With r2SCAN+rVV10, we obtain for ZrO2 in the tetragonal P42/nmc structure with Cr replacing 18.8% of the cations, charge-balanced by vacancies on 4.69% of the O sites (zero pressure, one Zr26Cr6O61 SQS) (remark: the tetragonal cell is distorted, and is tetragonal only on average) an average Bader charge of Cr of 1.86 e, an average Bader charge of Zr of 2.68 e and an average Bader charge of O of -1.33 e.
With r2SCAN+rVV10, we obtain for ZrO2 in the tetragonal P42/nmc structure with Cr replacing 6.25% of the cations, charge-balanced by vacancies on 1.56% of the O sites (zero pressure, one Zr30Cr2O63 SQS) an average Bader charge of Cr of 1.87 e, an average Bader charge of Zr of 2.69 e and an average Bader charge of O of -1.34 e.